monoclinic Ba3Sr3P3ICl2 (#8), -3.6% equibiaxial strain in (001), other strain components zero; PET-OMat-S (machine-learned potential); energy relative to the unstrained cell: 21.49 meV/atom; mean in-plane stress, positive in tension: -2.893 GPa
tetragonal RuCoNiAl3 (#99); PBEsol; density of states within about 0.2 eV of the Fermi level: 0.401 states/eV per atom; shear modulus (Hill average): 111.6 GPa; Young's modulus (Hill average): 280.4 GPa; elastic constant C11: 296.3 GPa; elastic constant C12: 141.3 GPa; elastic constant C13: 129.2 GPa
hexagonal ScAlCO (#186), -0.8% uniaxial strain parallel to [1-100]; HSE06; calculated band gap: 2.11 eV
orthorhombic HfZr2GeO8 (#35), at the lattice parameters of HfTi2GeO8; HSE06; calculated band gap: 4.56 eV